First-principles data

When monoclinic O2 Pb1 (110) (C2/m) (8.8 Å film) is calculated with LDA, the theoretical smallest direct gap is 0.283 eV. We ran HSE12 on an atomically thin sheet of monoclinic As3 Bi1 S6 (P21/m) (1 layer) and found that its theoretical smallest direct gap is 1.813 eV. We ran LDA on CsRbO (R3m) and found that its theoretical smallest direct gap is 1.049 eV. When tetragonal Al1 In2 P1 Sb2 (100) (I-4m2) (4.4 Å film) is calculated with PBEsol, the theoretical smallest direct gap is 0.867 eV. We ran LDA on orthorhombic Br3 In1 Mg1 (001) (Pnma) (7.6 Å film) and found that its theoretical smallest direct gap is 3.352 eV. We ran r2SCAN on tetragonal ordered Hf0.5Zr0.5O2 (110) (I41/amd) (3.6 Å film) and found that its theoretical smallest direct gap is 4.051 eV. We ran LDA on tetragonal Br2 Cl4 Cs2 Sn1 (100) (I4/mmm) (15.0 Å film) and found that its theoretical smallest direct gap is 2.085 eV. When half-Heusler TiRhSb (110) (F-43m) (10.7 Å film) is calculated with BEEF-vdW (remark: doubtful: the gap is so narrow that the bands may be crossed or inverted), the theoretical smallest direct gap is 0.104 eV. When triclinic C1 K1 N6 O2 (010) (P-1) (12.1 Å film) is calculated with HISS, the theoretical smallest direct gap is 5.246 eV. We ran HSE12 on the (010) surface of Cs2CaCd2S4 (C2/m) (6.3 Å film) (remark: doubtful: the cell's symmetry or starting geometry may have kept it from a lower structure) and found that its theoretical smallest direct gap is 2.190 eV. When orthorhombic Ba1 Mg1 S2 (100) (Pnma) (7.1 Å film) is calculated with r2SCAN, the theoretical smallest direct gap is 1.963 eV. When the (100) surface of LaSe2 (Immm) (8.6 Å film) is calculated with TASK, the theoretical smallest direct gap is 1.741 eV.